Calculated properties

Within HSE, a Ga vacancy near the interface of Al2O3 on Ga-terminated GaAs(001) (3.2 Å into the GaAs from interface 1, the upper cation-terminated (001) face of GaAs against Al2O3, at a site bonded to 4 As) (remark: one site in one model; a metastable level; includes a wider rearrangement of the stack; the defect moves or rebonds away from this site; not converged with the cell's size; this method missed its lab check; includes rebonding) is found to have a vertical charge transition level above the GaAs VBM (charge +2 → +1) of 0.77 eV, a Franck-Condon relaxation energy in charge state +1 after the vertical transition from +2 of 0.64 eV and an offset ΔQ of the potential energy minima in the configuration coordinate diagram, +2/+1 of 10.4 amu^½ Å.
Within HSE, V_As near the interface of coherently strained Al0.25Ga0.75As on GaAs(001) (6.4 Å into the GaAs from interface 1, at a site bonded to 4 Ga) (remark: one site in one model; one charge is only metastable; this method missed its lab check) is found to have a vertical charge transition level above the GaAs VBM (charge +2 → +1) of 0.40 eV, a Franck-Condon relaxation energy in charge state +1 after the vertical transition from +2 of 0.62 eV and an offset ΔQ of the potential energy minima in the configuration coordinate diagram, +2/+1 of 11.5 amu^½ Å.
a gallium vacancy near the interface of HfO2 with the (110) surface of GaAs (5.0 Å into the GaAs from interface 2, the lower (110) face of GaAs against HfO2, at a site bonded to 4 As) was studied in HSE (remark: one site in one model; a metastable level; the defect moves or rebonds away from this site; this method missed its lab check; includes rebonding), where its vertical charge transition level above the GaAs VBM (charge +3 → +2) equals 0.67 eV, its Franck-Condon relaxation energy in charge state +2 after the vertical transition from +3 equals 0.46 eV, its vertical charge transition level above the GaAs VBM (charge +2 → +3) equals -0.49 eV, its Franck-Condon relaxation energy in charge state +3 after the vertical transition from +2 equals 0.71 eV and its offset ΔQ of the potential energy minima in the configuration coordinate diagram, +3/+2 equals 28.7 amu^½ Å.